Computed values

revPBE run on orthorhombic BaSr2Ti3O9 [Cmmm] finished: CBM effective mass = 0.59 m₀
GGA-PBE run on high-temperature clinoenstatite (magnesium metasilicate) finished: CBM effective mass = 0.41 m₀
GGA-PBE run on KBaTiBiO6 [F-43m], at 12 GPa finished: CBM effective mass = 0.35 m₀
GGA-PBEsol run on O3-sodium cobalt oxide, +2% uniaxial strain along [1-100] finished: CBM effective mass = 1.09 m₀
LDA run on rhombohedral InAlO3 [R32], -3.6% biaxial strain in the (10-10) plane finished: CBM effective mass = 0.28 m₀
PBE+U run on rhombohedral V2MnCoBi2 [R3m] finished: CBM effective mass = 1.29 m₀
r2SCAN+D3(BJ) run on WMo3S6Se2 [Pm], +1% uniaxial strain along [010] (remark: doubtful) finished: CBM effective mass = 0.66 m₀
GGA-PBE run on orthorhombic ordered Cd0.25Hg0.25Mg0.5Se [Pmm2] finished: CBM effective mass = 0.11 m₀
GGA-PBE run on trigonal Al3PAs2 [P3m1], +1.5% shear strain between [11-20] and [0001] (remark: doubtful) finished: CBM effective mass = 0.33 m₀
PBE+D3(BJ) run on hexagonal B4N3P [P-6m2] finished: CBM effective mass = 0.07 m₀
GGA-PBE run on orthorhombic titanium orthosilicate [Cmmm], +1.5% biaxial strain in the (010) plane finished: CBM effective mass = 0.80 m₀
r2SCAN+D3(BJ)-ATM run on rhombohedral YInAlGaO6 [R3], +1% biaxial strain in the (0001) plane finished: CBM effective mass = 0.35 m₀
GGA-PBEsol run on rhombohedral OICl [R-3] finished: CBM effective mass = 0.68 m₀
r2SCAN+rVV10 run on cubic PbZr3O4F6 [Fm-3m], at 12 GPa finished: CBM effective mass = 1.08 m₀
r²SCAN run on orthorhombic ordered Cd0.8Hg0.2Te [Imm2], +0.5% uniaxial strain along [100] finished: CBM effective mass = 0.07 m₀
GGA-PBE run on CdHgSnTe4 [I-4] finished: CBM effective mass = 0.05 m₀